First-principles data

According to r2SCAN meta-GGA, Ag$_{2}$ZrTe$_{3}$ (space group C2/m, no. 12) has an atomic volume of 28.6 Å^3/atom.
According to optB86b-vdW, SrCaSn (space group Pnma) has a net spin moment of 0.00 μB/atom.
According to HSE06 hybrid DFT, ZnInPTe (space group R3m, no. 160) has a hole Fermi surface complexity factor (HSE06) of 1.1, a minimum effective mass of holes over all directions at the HSE06 level of 0.27 m_0, a maximum effective mass of holes over all directions with the HSE06 hybrid functional of 1.09 m_0, a HSE06 minimum direct VB1–VB2 splitting near the VBM of 0.08 eV, an assured hole complexity factor calculated with the HSE06 hybrid functional of 1.1 and an assured valence-band density of states effective mass at the HSE06 level of 0.38 m_0.
At the r2SCAN meta-GGA level, Sr$_{4}$Ir$_{6}$O$_{19}$(100) (space group I23, no. 197) shows an E$_{vac}$ − E$_{F}$ of 5.06 eV.
At the r2SCAN meta-GGA level, CdGaSbTe (space group Pmn2$_{1}$, no. 31) shows an ε$_{elec}$ from r2SCAN of 10.93.
At the r2SCAN meta-GGA level, La4Pt3Ga (space group Pmm2) shows a modulus of elasticity in shear of 20 GPa and a Young modulus of 55 GPa.
According to r2SCAN meta-GGA, the (100) surface of SrGa4 (space group I4/mmm) has an E$_{vac}$ − E$_{F}$ of 3.75 eV.
According to r2SCAN+rVV10, MgZn$_{4}$O$_{5}$(10$\bar{1}$1) (space group P3m1, no. 156) (remark: may be polar) has a surface formation energy of 1.58 J m-2.
At the r2SCAN+rVV10 level, LuBi$_{2}$O$_{4}$Br (space group P4/mmm, no. 123) shows a net spin moment of 0.00 μB/atom.
At the the study of adsorption in HSE06 (starting from r2SCAN's structures) level, the (010) surface of BaPtAs2 (space group Cmcm) shows a HSE06 adsorption energy of S of -0.079 eV.
At the r2SCAN meta-GGA level, La$_{2}$MgAl$_{7}$ (space group P$\bar{4}$m2, no. 115) shows a net spin moment of 0.00 μB/atom.
According to r2SCAN meta-GGA, PrPO$_{4}$(100) (space group I4$_{1}$/amd, no. 141) (remark: 4f levels left out) has an ionisation energy of 7.22 eV.
At the r2SCAN+D4 level, Si2Te (space group Cmcm) shows a bulk modulus of 35 GPa.
At the r2SCAN meta-GGA level, Fe$_{5}$Co (space group Cmmm, no. 65) shows a theoretical density of 8.10 g cm⁻³, an energy above the convex hull of competing phases of 5 meV/atom, an E$_{coh}$ of 4.76 eV per atom and an electronic DOS g(E$_{F}$) of 0.54 per eV per atom.
According to r2SCAN meta-GGA, Sr$_{3}$Ag$_{4}$Si$_{4}$ (space group Immm, no. 71) has a theoretical density of 5.34 g cm⁻³, an energy above the convex hull of competing phases of 82 meV/atom, an E$_{coh}$ of 3.57 eV per atom and an electronic DOS g(E$_{F}$) of 0.41 per eV per atom.
According to r2SCAN meta-GGA, Mn$_{3}$Ni$_{12}$As(111) (space group Im$\bar{3}$m, no. 229) has a surface formation energy of 1.97 J m-2.